First-principles data

## In$_3$Al$_2$GaSe$_6$, 2D form, +2.25% biaxial strain in its plane
DFT-PBEsol results
energy difference ΔE with respect to the unstrained lattice: 7.509 meV/atom
mean normal membrane stress (tension positive): 1.625 N/m

## InTe [Fm$\bar{3}$m, No. 225], -3% uniaxial strain along [001]
PET-OMat-S (machine-learned potential) results
energy difference ΔE with respect to the unstrained lattice: 5.129 meV/atom
uniaxial stress (tension positive): -1.891 GPa

## h-BN, +1.5% uniaxial strain along [1-100]
rev-vdW-DF2 results
energy difference ΔE with respect to the unstrained lattice: 5.098 meV/atom
uniaxial stress (tension positive): 12.16 GPa

## GaAlO3 [Cm], +0.75% biaxial strain in the (100) plane
MACE-MPA-0 (machine-learned potential) results
energy difference ΔE with respect to the unstrained lattice: 0.899 meV/atom
mean in-plane normal stress in the tension-positive convention: 1.874 GPa

## Mg$_4$TeO$_7$ [F$\bar{4}$3m, No. 216], -3.6% biaxial strain in the (001) plane, other dimensions held
DFT-PBEsol results
energy difference ΔE with respect to the unstrained lattice: 30.64 meV/atom
mean in-plane normal stress in the tension-positive convention: -10.74 GPa

## hawleyite (CdS), -1% biaxial strain in the (001) plane
PET-OMat-S (machine-learned potential) results
energy difference ΔE with respect to the unstrained lattice: 0.841 meV/atom
mean in-plane normal stress in the tension-positive convention: -0.516 GPa

## SiGe [Imm2, No. 44], +2% biaxial strain in the (001) plane
Tersoff (force field) results
energy difference ΔE with respect to the unstrained lattice: 9.475 meV/atom
mean in-plane normal stress in the tension-positive convention: 3.480 GPa

## TaNbN$_2$ [P3m1, No. 156], -1% uniaxial strain along [11-20]
PET-MAD-S 1.6 (machine-learned potential) results
energy difference ΔE with respect to the unstrained lattice: 1.387 meV/atom
uniaxial stress (tension positive): -4.317 GPa

## Nb3VO8 [P2/m], -4.5% biaxial strain in the (001) plane, other dimensions held
SevenNet-0 (machine-learned potential) results
energy difference ΔE with respect to the unstrained lattice: 41.95 meV/atom
mean in-plane normal stress in the tension-positive convention: -11.32 GPa

## SnZnTe$_2$, 2D form, +3% biaxial strain in its plane
PET-MAD-S 1.6 (machine-learned potential) results
energy difference ΔE with respect to the unstrained lattice: 13.52 meV/atom
mean normal membrane stress (tension positive): 1.713 N/m

## HfTiNb$_2$N$_4$ [P2/m, No. 10], +1% uniaxial strain along [001]
PET-OMat-S (machine-learned potential) results
energy difference ΔE with respect to the unstrained lattice: 0.789 meV/atom
uniaxial stress (tension positive): 2.371 GPa

## SnSi$_3$CGe$_3$ [Cm, No. 8], -1.5% biaxial strain in the (001) plane
DFT-PBE results
energy difference ΔE with respect to the unstrained lattice: 4.194 meV/atom
mean in-plane normal stress in the tension-positive convention: -2.295 GPa

## WSiC$_2$ [Pm, No. 6], +1.5% uniaxial strain along [010]
SevenNet-l3i5 (machine-learned potential) results
energy difference ΔE with respect to the unstrained lattice: 1.920 meV/atom
uniaxial stress (tension positive): 3.465 GPa

## CdCoO$_2$ [R$\bar{3}$m, No. 166], +3.6% biaxial strain in the (0001) plane
PET-OMat-S (machine-learned potential) results
energy difference ΔE with respect to the unstrained lattice: 19.43 meV/atom
mean in-plane normal stress in the tension-positive convention: 7.322 GPa

## Hf$_3$ZrO$_8$ [P$\bar{4}$m2, No. 115], +1.6% biaxial strain in the (110) plane, other dimensions held
PET-OMat-S (machine-learned potential) results
energy difference ΔE with respect to the unstrained lattice: 7.250 meV/atom
mean in-plane normal stress in the tension-positive convention: 6.083 GPa

## Ta$_2$W$_3$N$_5$ [Cm, No. 8], +3% biaxial strain in the (010) plane
MACE-MPA-0 (machine-learned potential) results
energy difference ΔE with respect to the unstrained lattice: 33.05 meV/atom
mean in-plane normal stress in the tension-positive convention: 16.29 GPa

## PdPtCo$_2$O$_4$ [C2/m, No. 12], +3% biaxial strain in the (100) plane
PET-OMAD-S (machine-learned potential) results
energy difference ΔE with respect to the unstrained lattice: 22.64 meV/atom
mean in-plane normal stress in the tension-positive convention: 11.27 GPa

## wurtzite AlN [P6$_3$mc, No. 186], -1.5% uniaxial strain along [11-20]
DFT-PBE results
energy difference ΔE with respect to the unstrained lattice: 2.467 meV/atom
uniaxial stress (tension positive): -4.884 GPa

## CaMg$_2$Sb$_2$ [P$\bar{3}$m1, No. 164], -0.5% uniaxial strain along [11-20]
DFT-PBE results
energy difference ΔE with respect to the unstrained lattice: 0.152 meV/atom
uniaxial stress (tension positive): -0.327 GPa

## FeCo$_2$ [R3m, No. 160], -3% biaxial strain in the (10-10) plane
EAM (force field) results
remark: doubtful
energy difference ΔE with respect to the unstrained lattice: -60.61 meV/atom
mean in-plane normal stress in the tension-positive convention: -8.119 GPa

## In$_2$PAs [Cm, No. 8], +0.8% biaxial strain in the (001) plane
GFN1-xTB (tight binding) results
energy difference ΔE with respect to the unstrained lattice: 1.064 meV/atom
mean in-plane normal stress in the tension-positive convention: 0.776 GPa

## ScTaPd$_6$ [P4/mmm, No. 123], +1.5% uniaxial strain along [110]
DFT-PBEsol results
energy difference ΔE with respect to the unstrained lattice: 2.668 meV/atom
uniaxial stress (tension positive): 3.605 GPa

## Ba$_2$HgZnO$_4$ [P4/mmm, No. 123], -2% biaxial strain in the (001) plane
DFT-PBE results
energy difference ΔE with respect to the unstrained lattice: 7.044 meV/atom
mean in-plane normal stress in the tension-positive convention: -2.902 GPa

## filled skutterudite LaRu$_4$P$_{12}$, -1.5% biaxial strain in the (001) plane, other dimensions held
PET-MAD-S 1.6 (machine-learned potential) results
energy difference ΔE with respect to the unstrained lattice: 7.292 meV/atom
mean in-plane normal stress in the tension-positive convention: -5.195 GPa

## InGa$_3$Se$_4$ [P3m1, No. 156], -1.2% uniaxial strain along [11-20]
PBE+D3(BJ) results
energy difference ΔE with respect to the unstrained lattice: 0.890 meV/atom
uniaxial stress (tension positive): -0.937 GPa

## CsCdClI$_2$ [Pmmm, No. 47], -0.5% biaxial strain in the (010) plane
DFT-PBE results
energy difference ΔE with respect to the unstrained lattice: 0.286 meV/atom
mean in-plane normal stress in the tension-positive convention: -0.164 GPa

## laffittite (AgHgAsS$_3$), +1.6% biaxial strain in the (010) plane, other dimensions held
DFT-PBE results
energy difference ΔE with respect to the unstrained lattice: 2.213 meV/atom
mean in-plane normal stress in the tension-positive convention: 0.994 GPa

## HfZrGe2O8 [I-4], +1.6% biaxial strain in the (001) plane
MACE-MPA-0+D3(BJ) (machine-learned potential) results
energy difference ΔE with respect to the unstrained lattice: 7.001 meV/atom
mean in-plane normal stress in the tension-positive convention: 6.526 GPa

## Ti4CN3 [R-3m], +3% biaxial strain in the (0001) plane
GFN1-xTB (tight binding) results
energy difference ΔE with respect to the unstrained lattice: 22.19 meV/atom
mean in-plane normal stress in the tension-positive convention: 11.26 GPa

## ScTaSe2Te2 [P3m1], -1% uniaxial strain along [11-20]
PBE+D3(BJ) results
energy difference ΔE with respect to the unstrained lattice: 0.727 meV/atom
uniaxial stress (tension positive): -0.803 GPa

## TiSiC2 [Cm], -0.8% biaxial strain in the (001) plane
PET-OMat-S (machine-learned potential) results
energy difference ΔE with respect to the unstrained lattice: 1.501 meV/atom
mean in-plane normal stress in the tension-positive convention: -2.560 GPa

## Ga$_2$Al$_4$AsPSb$_4$ [P3m1, No. 156], -2.4% biaxial strain in the (0001) plane
PET-OMAD-S (machine-learned potential) results
energy difference ΔE with respect to the unstrained lattice: 11.71 meV/atom
mean in-plane normal stress in the tension-positive convention: -3.049 GPa